Calculated properties

compound & symmetry & case & method & volume [Å³ per atom] \\
\hline
rhombohedral Cl3 Cs2 Ge1 I3 & No. 160 & uniaxially strained by -0.75% along [0001] & PET-OMAD-S (machine-learned potential) & 36.2 \\
tetragonal ordered ZnTe0.5Se0.5 & No. 115 & biaxial ε_∥ = -0.5%, (100) plane & PET-MAD-S 1.6 (machine-learned potential) & 25.4 \\